First-principles data

r2SCAN+rVV10 predicts that tetrakis(dimethylamido)hafnium adsorbed on a full inhibitor layer of butyl(dimethylamino)dimethylsilane (bound by SiMe2(nBu)(NMe2) + H* → SiC6H15* + C2H7N; 2.5 per nm²), less one molecule per cell, on amorphous HfO2 with 6.7 OH/nm² (simulation cell cross-section 1.19 nm²) (remark: one patch of a glass that a learned potential made) has a minimum interatomic distance between N of the adsorbed molecule and H of the substrate surface of 1.93 angstrom, a minimum interatomic distance between Hf of the adsorbed molecule and O of the substrate surface of 2.39 angstrom, a height of the precursor Hf atom above the topmost heavy atom of the undisturbed layer of -0.1 angstrom and a net Bader charge of the adsorbed molecule of 0.04 e.